Simulation summary

crystal  space group  case  method  enthalpy of solution of Au substituting for C [eV]  solution energy of Au on the C site at saturation [eV]  Au_C defect relaxation volume ΔV_rel [Å^3]
HfTaC2  R-3m  dilute Au solute  r2SCAN  4.14  4.38  16.6